Compound & Space group & Case & Theory & Result \\
\hline
hexagonal nickel oxide & P63mc & in the unit cell of ZnO & DFT (PBE) & electronic DOS in a window of about ±0.2 eV centered on the Fermi energy 1.840 states/eV per atom; Fermi-surface average of v_F 1.741 10⁵ m/s \\
orthorhombic MnZnTe2 & Pmmm & (010) in-plane biaxial strain of +1.5% & DFT (PBEsol) & longest center-to-vertex distance in the Zn coordination polyhedron 2.879 Å; out-of-plane strain normal to (010) -1.199 % \\
orthorhombic SnGe3O8 & Pmmm & (001) in-plane biaxial strain of -1.5% & rigid-ion Morse (force field) & E_strained − E_unstrained 9.611 meV/atom; average of the two in-plane principal stresses (tension taken as positive) -10.53 GPa \\
monoclinic CdMg2Ge3O6 & Cm & under an applied pressure of 9 GPa & r2SCAN meta-GGA & calculated E_g 0.9 eV \\